First-principles data

According to r2SCAN meta-GGA, Pb in Pt at 750 K has a segregation energy at the deepest site of -1.03 eV and a volume added per dissolved atom of 6.91 Å³.